First-principles data

## clean, distorted cubic TaN(100) surface, Br atom (bonded to Ta of the surface; one of 2 alike) of reacted Br2 (split into 2 × Br (on Ta)), adsorbed at an areal density of 0.65/nm²
r2SCAN+rVV10 results
remark: the thin slab distorts; the surface is metastable, as it has a lower form; other products may be lower
Br–Ta(surf) bond length: 2.55 Å
Δz above the uppermost heavy atom of the adsorbate-free surface: 2.0 Å